With LAK on r2SCAN geometries, we obtain for crystalline silicon (Fd-3m) with 3.9×10²⁰ cm⁻³ of manganese impurities occupying 0.781% of the lattice sites (periodic dopants in charge state q = 0, undoped lattice parameters from r2SCAN, w/o SOC) (remark: not checked against measurements; the valence band edge is ill-defined) a calculated average energy of the lowest in-gap majority-spin Mn d state, referenced to the valence band maximum of 0.42 eV, a calculated bottom of the lowest majority-spin Mn d level in the gap (above the valence band edge) of 0.28 eV, a calculated upper edge of the lowest majority-spin Mn d gap state, relative to the VBM of 0.76 eV, a filling of the lowest in-gap Mn d level (majority spin) of 53 % and a share on Mn of the lowest majority-spin Mn d level in the gap of 32 %.